ordered K$_{1.5}$Li$_{0.5}$SeO$_{4}$ in P-3m1, no. 164 by r²SCAN → number of electrons in occupied 3p states per K atom 6.0, K 3p-band center vs. VBM (occupied states) -10.75 eV, number of electrons in occupied 4p states per Se atom 1.4, Se 4p-band center vs. VBM (occupied states) -4.90 eV, number of electrons in occupied 2p states per O atom 5.0, O 2p-band center vs. VBM (occupied states) -1.77 eV
Ni$_{3}$Sb in Pmmn, no. 59 by r²SCAN → nickel 3d density of states at the Fermi energy per eV per nickel atom 0.74, antimony 5s density of states at the Fermi energy per eV per antimony atom 0.060, antimony 5p density of states at the Fermi energy per eV per antimony atom 0.33
SrSc(PO$_{4}$)$_{2}$ in C2/m, no. 12 by HSE → theoretical E$_{g}$ (one spin channel) 6.72 eV
wurtz-stannite copper zinc silicon sulfide by r²SCAN → elastic constant C$_{44}$ 33.2 GPa, elastic constant C$_{55}$ 33.0 GPa, elastic constant C$_{66}$ 36.0 GPa